LAK on r2SCAN geometries gives an O atom (bonded to 2 Ga and 1 Zn; 3.55 Å from the defect) at interstitial H (charge -1; as H on metal; nearest metals Ga at 1.5 Å, Ga at 1.8 Å, Ga at 3.0 Å, Ga at 3.1 Å and Ga at 3.2 Å) in gallium zinc oxide (amorphous, 5 Ga per 1 Zn) (remark: such values missed their lab check; a learned potential made the glass; usually not the lowest form at this charge) a ¹⁷O C_Q of 4.81 MHz.
r2SCAN-D4/SMD//B3LYP-D4 predicts that the aqueous-phase reaction between HOCl and GeH$_{2}$(GeH$_{3}$)$_{2}$ forming HCl and GeH$_{2}$(GeH$_{3}$)(OGeH$_{3}$) (undissociated molecules at 1 mol/L in pure water, no explicit solvent) (remark: checked against only a few measurements) has a Gibbs free energy change for the reaction at 25 °C of -252.8 kJ/mol.
optB88-vdW//PBE0-D3(BJ) gives the gas-phase reaction Al(CH3CH(CH2)CH3)2Br → Al(CH3CH(CH2)CH3)2 + Br (remark: not checked against measurements) a ΔH$_{r}$(T = 298 K) of 427.6 kJ/mol.
r2SCAN+rVV10 on rev-vdW-DF2 geometries gives an ordered monolayer of the phosphonic acid C6H7O3P (R-PO(OH)2 → RPO3H* + ½ H2, R = phenyl) on clean W(110) (3.54 molecules per nm², 1 per cell) (remark: not checked against measurements) a monolayer formation energy per molecule from the uncoated substrate and the vapor (negative values favorable) of -3.22 eV and a surface work function prior to functionalisation of 5.02 eV.
r2SCAN predicts that an O atom (bonded to 3 In; 2.89 Å from the defect) at interstitial H (charge +1; as a hydroxyl; nearest metals In at 2.5 Å, In at 2.6 Å, Zn at 2.8 Å, In at 3.1 Å and Ga at 3.3 Å) in amorphous 10:1:1 indium-gallium-zinc oxide (remark: such values missed their lab check; a learned potential made the glass) has a ¹⁷O C_Q of 4.41 MHz and an asymmetry parameter of the nuclear quadrupole interaction of 0.34.
transition-state theory on ωB97M-V//PBE0-D3(BJ) predicts that the gas-phase reaction S(OiPr)2 → S(OH)(OiPr) + propene (remark: not checked against measurements) has a log10 of the high-pressure-limit unimolecular rate constant k∞ in s⁻¹ at 200 °C of -12.1, a log10 of the high-pressure-limit unimolecular rate constant k∞ in s⁻¹ at 300 °C of -7.5 and a log10 of the high-pressure-limit unimolecular rate constant k∞ in s⁻¹ at 400 °C of -4.3.
r2SCAN-D4//ωB97X-D3(BJ) gives the dissociative attachment process e + PtOCl₂ → O⁻ + PtCl₂ in the gas phase (remark: not checked against measurements; a ground state's spin is unsure) a reaction threshold energy from thermochemistry at 0 K of 1.45 eV.
PBE0-D3(BJ)//ωB97X-D3(BJ) predicts that the gas-phase dissociation MoCl5(OMe2) → MoCl5 + Me2O (remark: not checked against measurements) has a BDE(0 K) of 0.60 eV.
PBEsol gives monoclinic (P21/c) ZrO$_{2}$ with Al on 3.12% and Ga on 3.12% of cation sites and compensating vacancies on 1.56% of O sites (stress-free, one quasi-random Zr30AlGaO63 cell) (remark: not checked against measurements) an energy above the polar orthorhombic phase (Pca2_1) of -49.2 meV per formula unit.
r2SCAN ΔSCF on r2SCAN+rVV10 geometries predicts that an O atom (in CH4InO; bonded to H and In; accepting an H bond from O) of the adsorbed product of the step O-InMe2* + H2O → O-InMe(OH)* + CH4 (earlier: InMe3 binds at O-H and loses Me as CH4) on α-cristobalite SiO$_{2}$(101) slab with single (Q3) silanols at a coverage of 4.9 nm⁻² (coverage 0.61 per nm²) (remark: its lab check passed, but had no case like this; the product may have lower forms) has a BE(O 1s) relative to E$_{vac}$ of the surface prior to adsorption (single-line experimental calibration) of 537.38 eV, an O 1s BE shift from the substrate signal of -0.60 eV, an initial-state contribution to the substrate-referenced oxygen 1s binding-energy shift of -0.57 eV and an O 1s final-state shift vs. the substrate line of -0.03 eV.
HSE06+rVV10 on r2SCAN+rVV10 geometries predicts that single Ga atom on suspended single-layer 1H-MoS$_{2}$ with one V_S in the top face (remark: not checked against measurements) has a permeation barrier through the sheet from the upper side, relative to the adsorption site where the atom lands of 4.91 eV and a penetration barrier from below, relative to the landing site of 4.54 eV.
optB88-vdW//r2SCAN+rVV10 predicts that the reaction Hf(NMe2)4 → C8H23HfN4* + H* (by C-H scission, on the surface's metal atoms; Hf(NMe2)4 = tetrakis(dimethylamido)hafnium) on Mo(110) with a (2×1) array of threefold-coordinated O adatoms at a coverage of 0.5 ML (1.12 nm² cell) (remark: not checked against measurements; other bonds change too) has an energy of the adsorbed products relative to the separated reactants, with surface annealing of -2.73 eV.